Within DD-PBE0 on HSE06 geometries, the H interstitial complexed with a missing Ga atom (H_i–v_Ga) in zinc blende gallium monophosphide (charge 0, spin 1, about C3v symmetry, nucleus: Ga with 4 P at 2.36 to 2.38 Å, 2.36 Å from the atom with the most spin, mean of 6 alike) (remark: rough, as it's sensitive to the k-mesh; the isotropic part lacks core polarization) is found to have an A_iso(⁶⁹Ga) of -10.7 MHz and a ⁶⁹Ga anisotropic hyperfine parameter b (A∥ = a + 2b) of 3.06 MHz.
Mn at the Ga position complexed with As at the N position (Mn_Ga–As_N) in wurtzite gallium mononitride in P63mc, no. 186 (charge -1, spin 5/2, about C3v symmetry, nucleus: Ga with 4 N at 1.90 to 1.99 Å, 2.84 Å from the atom with the most spin, mean of 3 alike) was studied in HSE06 (remark: the isotropic part lacks core polarization), where its A_iso(⁶⁹Ga) equals 1.43 MHz and its ⁶⁹Ga anisotropic hyperfine parameter b (A∥ = a + 2b) equals -0.51 MHz.
Hf on Ga's site next to a vacancy of Ga in β-Ga2O3 in C2/m (charge 0, spin 1, on the Ga site with 4 O at a mean 1.84 Å and the Ga site with 4 O at a mean 1.84 Å, about C2h symmetry, nucleus: Ga with 6 O at 1.92 to 2.08 Å, 1.98 Å from the atom with the most spin, mean of 4 alike) was studied in DD-PBE0 on HSE06 geometries (remark: the isotropic part lacks core polarization), where its A_iso(⁶⁹Ga) equals -41.3 MHz and its ⁶⁹Ga anisotropic hyperfine parameter b (A∥ = a + 2b) equals -0.31 MHz.
Hf at the Al position complexed with Ga at the Al position (Hf_Al–Ga_Al) in α-aluminum(III) oxide (charge 0, spin 1/2, about C3 symmetry, nucleus: Ga with 3 O at 1.87 Å, part of the defect and with the most spin) was studied in HSE06 (remark: this charge is never the stable one; the isotropic part lacks core polarization), where its A_iso(⁶⁹Ga) equals 3854 MHz and its ⁶⁹Ga anisotropic hyperfine parameter b (A∥ = a + 2b) equals 74.2 MHz.
A missing Ga atom complexed with Si at the As position (v_Ga–Si_As) in zinc blende gallium monoarsenide in F-43m, no. 216 (charge -1, spin 1/2, about Cs symmetry, nucleus: Ga with 4 As at 2.45 to 2.47 Å, 2.46 Å from the atom with the most spin, mean of 2 alike) was studied in r2SCAN on HSE06 geometries (remark: this charge is never the stable one; the isotropic part lacks core polarization; in a test radical the isotropic part was over 25% off the all-electron value), where its A_iso(⁶⁹Ga) equals -31.1 MHz and its ⁶⁹Ga anisotropic hyperfine parameter b (A∥ = a + 2b) equals 5.28 MHz.